Computed values

Within r2SCAN+rVV10, the reaction [C7H18NO2Si]* + Ru(tmm)(CO)3 → [C7H18NO2Si]Ru(tmm)(CO)2* + CO (Ru(tmm)(CO)3 = tricarbonyl(trimethylenemethane)ruthenium) at a full inhibitor layer of (3-aminopropyl)triethoxysilane (bound by APTES + H* → SiC7H18NO2* + C2H6O; 1.4 per nm²) on amorphous SiO2 with 4.1 OH/nm² (1.45 nm² periodic slab model) (remark: an unconfirmed saddle; one patch of a glass that a learned potential made; other bonds change too; the slab has a lower form) is found to have a reacting Ru-N distance at the transition state of 2.87 Å and a reacting Ru-C distance at the transition state of 2.48 Å.

Within rev-vdW-DF2, the CHNH* fragmentation step giving CH* + NH* on a CoSi(100) slab with an Co/Si mixed termination (remark: this method missed its lab check) is found to have an activation barrier from the adsorbed reactant of 1.29 eV.

ScPtSi [Pnma] (geometry optimized at the r²SCAN level, axis convention b < a < c) was studied in HSE06 + Boltzmann transport with a constant mean free path (remark: not checked against measurements), where its transverse orbital magnetoresistance Δρ/ρ (averaged over three axes, with field times mean free path at 100 T nm) equals 1.4 %, its transverse orbital magnetoresistance Δρ/ρ (averaged over three axes, with field times mean free path at 1000 T nm) equals 33 %, its longitudinal orbital magnetoresistance Δρ/ρ (averaged over three axes, with field times mean free path at 100 T nm) equals 0.83 % and its longitudinal orbital magnetoresistance Δρ/ρ (averaged over three axes, with field times mean free path at 1000 T nm) equals 18 %.

Within transition-state theory on ωB97M-V//PBE0-D3(BJ), the gas-phase reaction Zn(OEt)2 + HF → ZnF(OEt) + EtOH (remark: not checked against measurements; the saddle lies below the separated products; the reactants first form a complex; the barrier from the reactants' complex may be much higher) is found to have a log10 of the rate per molecule in s⁻¹ under 100 Pa of the co-reactant (300 °C) of 6.8 and a log10 of the rate per molecule in s⁻¹ under 100 Pa of the co-reactant (400 °C) of 6.1.

Within r2SCAN on HSE06 geometries, interstitial H in monoclinic ZrO2 [P21/c] (charge 0, spin 1/2, about C1 symmetry, nucleus: Zr with 7 O at 2.13 to 2.26 Å and 1 H at 2.36 Å, with the most spin) (remark: hardly checked against measurements for such a metal; this charge is never the stable one; the orbital term is left out, and may be large; the isotropic part lacks core polarization; in a test radical the isotropic part was over 25% off the all-electron value) is found to have an axial ⁹¹Zr hyperfine coupling b (A∥ = a + 2b) of -8.69 MHz.

Within r2SCAN+rVV10, substitutional defect Zn_Ga in an unsupported GaS sheet one monolayer thick (remark: such values missed their lab check) is found to have a transition level above valence band (+1/0) of 0.30 eV, a transition level below conduction band (+1/0) of 2.50 eV, a transition level relative to the vacuum level (+1/0) of -6.19 eV, a transition level above valence band (0/-1) of 1.00 eV, a transition level below conduction band (0/-1) of 1.81 eV and a transition level relative to the vacuum level (0/-1) of -5.49 eV.

clean alpha-phase Al2O3(1-102) substrate after H2S adsorption (coverage 0.82 per nm², reacted: split into SH (on Al) and H (on O), 1 S-H bond opened) was studied in HSE06-D3//r2SCAN+rVV10 (remark: not checked against measurements; other products may be lower), where its reactive adsorption energy from the gas (negative if exothermic) equals -1.49 eV.

the reaction CO* → C* + O* on Ru(0001) precovered with 5.9 CO per nm² (1.02 nm² cell) was studied in RPBE//rev-vdW-DF2, where its activation barrier from the adsorbed reactant equals 2.43 eV, its reverse activation barrier from the separately adsorbed products equals 2.07 eV and its energy of the transition state less that on the clean surface, both relative to the gas equals 0.28 eV.